Computed values

C<sub>2</sub>H<sub>4</sub>* → 2 CH<sub>2</sub>* on Al-terminated Ni<sub>2</sub>Al<sub>3</sub>(10-11) / rev-vdW-DF2 (remark: not checked against measurements) / reaction energy (each species adsorbed separately) -0.23 eV
interface-adjacent H interstitial in the Al<sub>2</sub>O<sub>3</sub>/Al<sub>0.25</sub>Ga<sub>0.75</sub>N(0001) heterostructure, 5.0 Å into the Al0.25Ga0.75N from interface 2, the N face, (000-1), of Al0.25Ga0.75N against Al2O3, bonded to 1 N at charge +1, bonded to 2 Al + 1 Ga at charge -1 / TASK (remark: one site in one model; the same calculation in HSE06 missed its lab check) / effective correlation energy U (charge 0) -2.63 eV